Simulation summary

According to PBEsol, zirconium ruthenium iridium silicide (ZrRuIrSi2) in I-4m2 has a c33 of 371.6 GPa, a c44 of 82.26 GPa, a polarization-averaged intraband plasma energy of 4.770 eV, an in-plane Drude plasma frequency of 4.197 eV, a Drude plasma energy ħω_p along the c axis of 5.747 eV and an orientation-averaged ρλ product of 13.61 10⁻¹⁶ Ω m².
According to r2SCAN, CdLa2SiO6 in R-3 (on the lattice of MgLa2SiO6) has a static relative permittivity of 19.6.
At the PBEsol level, Y2Sc2Se3S in Pm shows a bulk modulus B of 91 GPa.
At the HSE06 level, LaHg3Al intermetallic in I4mm (-1% biaxial strain in the (001) plane) shows a density of states within about 0.2 eV of the Fermi energy of 0.347 states/eV per atom.